Simulation summary

Within optB88-vdW//rev-vdW-DF2, the decomposition of surface-bound AlHBr₂ to surface-bound AlBr₂ and hydrogen adatom on Mo(110) (remark: this method puts whole depositions too far uphill) is found to have an energy change of the surface reaction, each species adsorbed on its own of -0.05 eV.
the reaction CN* → C* + N* on Si/Ti-terminated C54-TiSi2(131) (axes a < b < c) was studied in RPBE//rev-vdW-DF2 (remark: not checked against measurements; the surface itself rearranges), where its energy change of the surface reaction, each species adsorbed on its own equals -0.44 eV.
Within optB88-vdW//r2SCAN+rVV10, the reaction HfCl4 → HfCl4* (between the inhibitors) at a full inhibitor layer of pivalic acid (bound by tBuCOOH → C5H9O2* + ½ H2; 3.8 per nm²), less one molecule per cell, on clean Ru(0001) (1.57 nm² of surface per supercell) (remark: not checked against measurements; other bonds change too; the inhibitors move aside, over an unknown barrier) is found to have a reaction energy from the separated reactants to the adsorbed products of -2.25 eV.
Within ωB97M-V//r2SCAN+rVV10, the etch step (*Si)GeF3 + F2(g) → *SiF + GeF4(g) (F2 breaking the last Ge-Si back bond) on Si(111), with one H on each top Si atom (1.15 nm² cell) (remark: not checked against measurements) is found to have a reaction energy from the separated reactants to the separated products of -6.36 eV.
Within RPBE//rev-vdW-DF2, the elementary step CH₂CCCHCHC* + O* → CHCCCHCHC* + OH* on Rh(211) (remark: not checked against measurements) is found to have an energy change of the surface reaction, each species adsorbed on its own of -0.29 eV.
Within rev-vdW-DF2, the elementary step CHCH(O)CHC* + O* → CCHCH(C)O* + OH* on Ir(111) (remark: not checked against measurements) is found to have an energy change of the surface reaction, each species adsorbed on its own of 0.27 eV.
Within HSE06-D3(BJ)//r2SCAN+rVV10, the reaction [C4H9O3P]H* + Hf(NMe2)4 → [C4H9O3P]Hf(NMe2)3* + HNMe2 (Hf(NMe2)4 = tetrakis(dimethylamido)hafnium) at a full inhibitor layer of butylphosphonic acid (bound by BuPO3H2 + OH* → PC4H10O3* + H2O; 3.4 per nm²) on a-SiO₂ with an OH site density of 4.1 sites/nm² (1.45 nm² of surface per supercell) (remark: not checked against measurements; a chelated product may be lower; one patch of a glass that a learned potential made; the slab has a lower form) is found to have a reaction energy from the separated reactants to the adsorbed products of -2.35 eV and a reaction energy from the separated reactants to the separated products of -1.85 eV.
Within ωB97M-V//r2SCAN+rVV10, the reaction O-H* + HfCp(OMe)3 → O-Hf(C5H5)(OMe)2* + MeOH (HfCp(OMe)3 = (cyclopentadienyl)trimethoxohafnium) at a full inhibitor layer of bis(dimethylamino)dimethylsilane (bound by SiMe2(NMe2)2 + H* → SiC4H12N* + C2H7N; 1.7 per nm²) on a-HfO₂ with an OH site density of 6.7 sites/nm² (1.19 nm² of surface per supercell) (remark: not checked against measurements; includes a rearrangement of the surface; one patch of a glass that a learned potential made) is found to have a reaction energy from the separated reactants to the adsorbed products of -1.11 eV and a reaction energy from the separated reactants to the separated products of -0.43 eV.